Simulation summary

Within r²SCAN, a (131)-oriented PtLuB3 surface in Cmcm, no. 63 (remark: on (131), with the saddle 0.84 eV below the gas) is found to have an Ea(H2O(g) dissociative adsorption, r2SCAN) of 0.00 eV. a (110)-oriented Co3MoTi4 surface in P4/mmm, no. 123 was studied in r²SCAN (remark: on (110), with the saddle 0.57 eV below the gas), where its Ea(H2O(g) dissociative adsorption, r2SCAN) equals 0.00 eV. Within r²SCAN, the (01-12) surface of LaAgO2 in R-3m (remark: on (01−12), with the saddle 0.55 eV below the gas) is found to have an Ea(H2O(g) dissociative adsorption, r2SCAN) of 0.00 eV. Within r²SCAN, a (001)-oriented Cu47NiGe6 surface in Pm, no. 6 (remark: on the NiCuGe side of (001), next to Cu and Ni) is found to have an Ea(H2O(g) dissociative adsorption, r2SCAN) of 0.12 eV, a kinetic barrier to dissociation of surface-bound H2O with the r2SCAN meta-GGA of 0.73 eV, a DFT-r2SCAN transition-state energy for bond cleavage in H2O of 0.12 eV and a dissociative chemisorption energy of H2O with fragments on neighbouring sites at the r²SCAN level of -1.04 eV. The (110) surface of Li3Ni2Zn8 in I-43m was studied in r²SCAN (remark: on (110), with the saddle 0.05 eV below the gas), where its Ea(H2O(g) dissociative adsorption, r2SCAN) equals 0.00 eV. a (001)-oriented FeMn2N3 surface in I4/mmm, no. 139 was studied in r²SCAN (remark: on (001), O next to Mn, H to Mn and N), where its Ea(H2O(g) dissociative adsorption, r2SCAN) equals 0.01 eV, its kinetic barrier to dissociation of surface-bound H2O with the r2SCAN meta-GGA equals 0.41 eV and its DFT-r2SCAN transition-state energy for bond cleavage in H2O equals 0.01 eV. Within r²SCAN, the (10-11) surface of Mo3Te3S in R-3 (remark: on (10−11), nearest to Mo and Te) is found to have an Ea(H2O(g) dissociative adsorption, r2SCAN) of 0.51 eV, a kinetic barrier to dissociation of surface-bound H2O with the r2SCAN meta-GGA of 1.33 eV, a DFT-r2SCAN transition-state energy for bond cleavage in H2O of 0.51 eV and a dissociative chemisorption energy of H2O with fragments on neighbouring sites at the r²SCAN level of 0.37 eV. a (0001)-oriented Ti8Ga3N6 surface in P-6m2, no. 187 was studied in r²SCAN (remark: on (0001), next to Ga), where its Ea(H2O(g) dissociative adsorption, r2SCAN) equals 0.08 eV, its kinetic barrier to dissociation of surface-bound H2O with the r2SCAN meta-GGA equals 0.51 eV, its DFT-r2SCAN transition-state energy for bond cleavage in H2O equals 0.08 eV and its dissociative chemisorption energy of H2O with fragments on neighbouring sites at the r²SCAN level equals -0.90 eV.